{"compound": "SnSSe", "space_group": "R3m", "system": "neutral Se_Sn defect (site 2 of 2), 24-atom supercell, referenced to the pure elements", "method": "PBEsol", "energy of formation [eV]": 1.7}
{"compound": "CsCl", "space_group": "Pm-3m", "system": "(110) surface, 16.8 Å film", "method": "HSE06@PBE", "electron affinity (EA) [eV]": 0.7}
{"compound": "NiCuAl2", "space_group": "Imm2", "system": "(100) surface, 4.1 Å film", "method": "PBEsol", "workfunction [eV]": 4.6}
{"compound": "ScNaCs2I6(110) surface", "space_group": "Fm-3m", "system": "8.4 Å thick", "method": "PBEsol", "mean NN distance [Å]": 3.079, "slab thickness d between the centres of the outermost atoms [Å]": 7.823, "shortest interatomic contact [Å]": 2.758}
{"compound": "B6PN5", "space_group": "P31m", "method": "LDA", "computed energy band gap [eV]": 3.5}
{"compound": "NaH2OCl", "space_group": "Cmcm", "method": "PBE", "volume [Å³/atom]": 15}
{"compound": "AlGaAs2(100) surface", "space_group": "Pmn21", "system": "4.0 Å thick", "method": "SCAN", "remark": "doubtful: it includes the strain energy of another functional's geometry", "surface energy [J m-2]": 0.6}
{"compound": "Ga2Al3As5", "space_group": "Cm", "system": "(11-20) surface, 6.0 Å film", "method": "HSE06", "computed energy band gap [eV]": 0.9}